First-principles data

At the rev-vdW-DF2 level, the loss of one H atom from adsorbed NH<sub>2</sub> to the Cu(111) surface, leaving NH* and H* (remark: not checked against measurements) shows a reaction energy (each species adsorbed separately) of 0.41 eV. At the RPBE//r2SCAN+rVV10 level, the etch step (*O)SiCl3 + HCl(g) + H2O(g) → *OH + H2O(g) + SiCl4(g) (HCl breaking the last Si-O back bond, with H2O as the proton's relay; once the site has reacted with 1 HCl) on (0001)-oriented α-quartz (SiO<sub>2</sub>) with 9.7 × 10¹⁴ geminal surface hydroxyls per cm² (periodic slab with a lateral area of 1.44 nm²) (remark: not checked against measurements) shows a reaction energy (from the separated reactants to the separated products) of -1.29 eV, a reaction energy (from the separated reactants to the adsorbed products, before desorption) of -0.32 eV and a desorption energy of both gaseous products of -0.97 eV. At the optB88-vdW//r2SCAN+rVV10 level, the reaction [C6H5N]H* + MoCl5 → [C6H5N]MoCl4* + HCl at a full inhibitor layer of aniline (bound by aniline → C6H6N* + H*; 1.7 per nm²), less one molecule per cell, on HfO<sub>2</sub> (amorphous, bare surface) (lateral cell area: 1.19 nm²) (remark: not checked against measurements; one patch of a glass that a learned potential made; other bonds change too; the reference layer relaxed to a lower form) shows a reaction energy (from the separated reactants to the adsorbed products) of -3.04 eV and a reaction energy (from the separated reactants to the separated products) of -2.00 eV. According to RPBE//rev-vdW-DF2, the transfer of one hydrogen atom from AlH(CH<sub>3</sub>)<sub>2</sub>* to the surface, leaving Al(CH<sub>3</sub>)<sub>2</sub>*, on Al/Sc-terminated Al<sub>3</sub>Sc(111) at an initial coverage of 16.4 Al* per nm² (simulation cell of 1.16 nm² in the surface plane) (remark: this method puts whole depositions too far uphill; the surface itself rearranges; the layer rearranges into a lower form than its reference; an adsorbed state may be short-lived) has a reaction energy (each species adsorbed separately) of 0.33 eV. At the r2SCAN+rVV10//rev-vdW-DF2 level, Al(CH<sub>3</sub>)<sub>3</sub>(ads) → Al(CH<sub>3</sub>)<sub>2</sub>(ads) + CH<sub>3</sub>(ads) on mixed-terminated (Al/Ir) IrAl(110) (remark: this method puts whole depositions too far uphill; a bond is so stretched that an adsorbate may be little more than its pieces) shows a reaction energy (each species adsorbed separately) of -0.34 eV. At the ωB97M-V//r2SCAN+rVV10 level, the reaction O-H* + O-Hf(NEtMe)3* → (O)2Hf(NEtMe)2* + HNEtMe (later ligand exchange; following O-H* + Hf(NEtMe)4 → O-Hf(NEtMe)3* + HNEtMe; the grafted Hf is bonded to two O of the surface) on hydroxylated (-111) surface of monoclinic ZrO<sub>2</sub>, bearing 4.5 bridging OH groups per square nanometre (1.33 nm² slab cell) (remark: not checked against measurements; other bonds change too) shows a reaction energy (to the separated products) of 1.68 eV and a desorption energy of the gaseous product of 0.67 eV. According to r2SCAN+rVV10, the reaction HfCp2Cl2 → Hf(C5H5)2Cl* + Cl* (HfCp2Cl2 = dichlorobis(cyclopentadienyl)hafnium) on amorphous Al<sub>2</sub>O<sub>3</sub> with 7.2 OH per 100 Å² of surface (lateral cell area: 1.11 nm²) (remark: not checked against measurements; one patch of a glass that a learned potential made; the product isn't quite the equation's; the slab has a lower form) has a reaction energy (from the separated reactants to the adsorbed products) of -1.47 eV. At the RPBE//rev-vdW-DF2 level, the formation of CN* and an adsorbed hydrogen atom from HCN* on silicon-terminated C49-type TiSi<sub>2</sub>(021) (Miller indices for a < c < b) (remark: not checked against measurements) shows a reaction energy (each species adsorbed separately) of 0.35 eV. According to r2SCAN+rVV10//rev-vdW-DF2, the reaction Rh(hfac)(CO)2* + O* → Rh(hfac)(CO)* + CO2* on Rh(211) (hfac: hexafluoroacetylacetonate) (remark: this method puts whole depositions too far uphill; the slab's lower magnetic state isn't used) has a reaction energy (each species adsorbed separately) of 0.00 eV. According to r2SCAN+rVV10, the reaction Si-H* + B2H6 → Si-B2H5* + H2 on Si(100)-2×1:H, with a single H on every dimer atom (lateral cell area: 1.18 nm²) (remark: not checked against measurements; other bonds change too; the gaseous product is hardly bound there) has a reaction energy (from the separated reactants to the adsorbed products) of 1.08 eV. At the rev-vdW-DF2 level, the reaction CH2CCCHCH2CHC* → CCHCH2CHC* + CH2C* on Ir(111) (remark: not checked against measurements) shows a reaction energy (each species adsorbed separately) of -0.96 eV. According to RPBE//rev-vdW-DF2, the reaction SiH3N(CH3)2* → N(CH3)2* + SiH3* on Ni-terminated δ-Ni2Si(100) (axes b < a < c) (remark: not checked against measurements) has a reaction energy (each species adsorbed separately) of -0.08 eV. At the optB88-vdW//rev-vdW-DF2 level, the reaction MoO2Br2* + Si* → MoO2Br* + SiBr* on Si-terminated hexagonal MoSi2(10-11) (remark: this method puts whole depositions too far uphill) shows a reaction energy (each species adsorbed separately) of -0.28 eV. At the RPBE//rev-vdW-DF2 level, the loss of one H atom from adsorbed RuH(PF<sub>2</sub>) to the Ru(0001) surface, leaving Ru(PF<sub>2</sub>)* and H* (remark: this method puts whole depositions too far uphill) shows a reaction energy (each species adsorbed separately) of 0.04 eV. According to RPBE//rev-vdW-DF2, the reaction H2O* + I* → HI* + OH* on Al/Rh-terminated RhAl(110) (remark: not checked against measurements) has a reaction energy (each species adsorbed separately) of 1.35 eV. At the optB88-vdW//rev-vdW-DF2 level, the reaction SiH2I2* → SiHI2* + H* on Si-terminated CoSi2(111) precovered with 4.0 (Cp) per nm² (1.49 nm² cell) (remark: not checked against measurements; the layer rearranges into a higher form than its reference, and a lower one may exist) shows a reaction energy (each species adsorbed separately) of 0.46 eV. According to r2SCAN+rVV10, the reaction [C4H9S]* + MoCp2H2 → H* + [C4H9S]MoH(C5H5)2* (MoCp2H2 = bis(cyclopentadienyl)dihydridomolybdenum) at a full inhibitor layer of butanethiol (bound by BuSH → C4H9S* + ½ H2; 5.9 per nm²), less one molecule per cell, on bare Mo(110) surface (lateral cell area: 1.54 nm²) (remark: not checked against measurements) has a reaction energy (from the separated reactants to the adsorbed products) of -0.34 eV and a reaction energy (from the separated reactants to the separated products) of 1.78 eV. At the optB88-vdW//rev-vdW-DF2 level, the reaction MoI* + H* → Mo* + HI* on Mo/N-terminated β-Mo2N(001) (remark: this method puts whole depositions too far uphill) shows a reaction energy (each species adsorbed separately) of 2.19 eV. At the rev-vdW-DF2//r2SCAN+rVV10 level, the reaction HfCp2Me2 → Hf(C5H5)2Me* + Me* (HfCp2Me2 = bis(cyclopentadienyl)dimethylhafnium) at a full inhibitor layer of acetylacetone (enol) (bound by Hacac → C5H7O2* + ½ H2; 2.7 per nm²) on bare W(110) (1.48 nm² cell) (remark: not checked against measurements; a product has no bond to the surface, and might desorb; other bonds change too; the inhibitors move aside, over an unknown barrier) shows a reaction energy (from the separated reactants to the adsorbed products) of 0.40 eV. According to r2SCAN+rVV10, the reaction [C2H3O2]* + Ru(C6H6)(chd) → [C2H3O2]Ru(C6H6)* + chd (Ru(C6H6)(chd) = (benzene)(1,3-cyclohexadiene)ruthenium) at a full inhibitor layer of acetic acid (bound by AcOH + NH2* → C2H3O2* + NH3; 4.3 per nm²), less one molecule per cell, on a-Si<sub>3</sub>N<sub>4</sub> surface bearing 4.3 NH<sub>2</sub> groups and 4.3 NH groups per nm² (lateral cell area: 1.16 nm²) (remark: not checked against measurements; its edge-sharing tetrahedra may be unusually reactive; one patch of a glass that a learned potential made; the slab has a lower form) has a reaction energy (from the separated reactants to the separated products) of 2.34 eV. According to rev-vdW-DF2 on r2SCAN+rVV10 geometries, the reaction Si-O + HF → Si-F + H-O of one molecule with one Si-O bond in Si<sub>40</sub>O<sub>70</sub> model of amorphous SiOₓ with x = 1.75 (attack on Si bonded to 4 O, cleaving one typical 1.62 Å bond to O that bridges 2 Si at 125°) (remark: the same calculation in r2SCAN+rVV10 missed its lab check on reaction energies; the glass is a bond-switching model; the attacked bond doesn't fully break) has a reaction energy (from the free gas and the empty glass, negative if favourable) of 0.51 eV. At the r2SCAN+rVV10 level, the reaction Hf-O + HCl → Hf-Cl + H-O of one molecule with one Hf-O bond in HfSiO<sub>4</sub> with an amorphous structure (one site selected for low TS energy, d(Hf–O) = 1.99 Å, ∠Hf–O–Si = 109°, attacked Hf with 5 O neighbors, leaving O with 1 Si and 1 Hf) (remark: this method missed its lab check on reaction energies; a learned potential made the glass; other bonds change too; the search is unsure in glasses with a metal; the attacked bond doesn't fully break) shows a reaction energy (from the free gas and the empty glass, negative if favourable) of -0.83 eV. At the optB88-vdW//rev-vdW-DF2 level, AlH(CH<sub>3</sub>)<sub>2</sub>Cl_ads → Al(CH<sub>3</sub>)<sub>2</sub>Cl_ads + H_ads on aluminum-terminated theta-phase CuAl<sub>2</sub>(001) (remark: this method puts whole depositions too far uphill; an adsorbate has partly split) shows a reaction energy (each species adsorbed separately) of 0.19 eV. According to rev-vdW-DF2//r2SCAN+rVV10, the reaction CH3* + H* → CH4(g) (recombinative desorption) at two bonded surface atoms (Sc-CH3 and N-H) on otherwise unpassivated GaN(10-10) surface (1.32 nm² slab cell) (remark: not checked against measurements) has a reaction energy (to the separated products) of 0.42 eV.